Hg₂SSe [R-3m] by PBE => Fermi-surface average of v_F 5.661 10⁵ m/s, Voigt–Reuss–Hill shear modulus 17.88 GPa, Young's modulus (Voigt–Reuss–Hill average) 48.80 GPa, elastic stiffness c11 85.18 GPa, elastic stiffness c12 48.48 GPa, elastic stiffness c13 46.74 GPa